Simulation summary

r²SCAN with HSE06 band edges run on 4H-SiC [P63mc], O on C's site, on the 2b site with 4 Si neighbours at a mean 1.88 Å (remark: a further charge may be stable) finished: most positive stable charge state = 2 e, lowest stable net charge = 0.00 e
r²SCAN with HSE06 band edges run on c-boron phosphide, Zn-for-B substitution (remark: a further charge may be stable; this method missed its lab check) finished: most positive stable charge state = 0.00 e, lowest stable net charge = -1 e
r²SCAN with HSE06 band edges run on zincblende aluminum phosphide, B-for-P substitution (remark: a further charge may be stable) finished: most positive stable charge state = 0.00 e, lowest stable net charge = -2 e
r²SCAN with HSE06 band edges run on hafnium oxide (HfO2) [Pca21], Pd interstitial (remark: a further charge may be stable; a lower state may be missing) finished: most positive stable charge state = 4 e, lowest stable net charge = -4 e
hybrid DFT (HSE06) run on HZO (HfZrO4) [Cmmm], P interstitial (remark: a lower state may be missing; a further charge may be stable; this method missed its lab check) finished: most positive stable charge state = 5 e, lowest stable net charge = -5 e
DD-RSH-CAM run on tungstenite (tungsten disulfide) [P63/mmc], Bi-for-S substitution (remark: this method missed its lab check) finished: most positive stable charge state = 0.00 e, lowest stable net charge = -1 e
r²SCAN with HSE06 band edges run on disilicon dinitride oxide (Si2ON2) [Cmc21], Ni-for-Si substitution (remark: a further charge may be stable; this method missed its lab check) finished: most positive stable charge state = 1 e
r²SCAN with HSE06 band edges run on ZrSiO4 [I41/amd], Ir on Zr's site (remark: a further charge may be stable) finished: most positive stable charge state = 2 e, lowest stable net charge = -3 e
hybrid DFT (HSE06) run on indium gallium zinc oxide (ZnInGaO4) [R3m], K interstitial (remark: a lower state may be missing; this method missed its lab check) finished: most positive stable charge state = 1 e, lowest stable net charge = 0.00 e
r²SCAN with HSE06 band edges run on rutile GeO2 [P42/mnm], P on O's site (remark: a further charge may be stable; this method missed its lab check) finished: most positive stable charge state = 5 e, lowest stable net charge = -1 e
hybrid DFT (HSE06) run on GeSi3 [P-4m2], Na-for-Si substitution, ordered alloy, Wyckoff position 2g with 2 Si and 2 Ge neighbors at an average distance of 2.38 Å (remark: this method missed its lab check) finished: most positive stable charge state = 1 e
DD-RSH-CAM run on ferroelectric orthorhombic zirconia, Au interstitial (remark: a lower state may be missing; the carriers may be the host's own; a charge may not be stable; a further charge may be stable; this method missed its lab check) finished: most positive stable charge state = 4 e
hybrid DFT (HSE06) run on zincblende GeSi [F-43m], Nb-for-Ge substitution finished: most positive stable charge state = 1 e, lowest stable net charge = -1 e
DD-RSH-CAM run on zinc-blende InSb [F-43m], interstitial H (remark: this method missed its lab check) finished: most positive stable charge state = 1 e, lowest stable net charge = 0.00 e
r²SCAN+rVV10 with HSE06 band edges run on rhombohedral germanium telluride, Co-for-Ge substitution (remark: this method missed its lab check) finished: most positive stable charge state = 0.00 e
hybrid DFT (HSE06) run on I substitutional at the Se site of freestanding single-layer 1T-PtSe2 finished: maximum stable charge state = 1 e, lower end of the range of stable charges = -1 e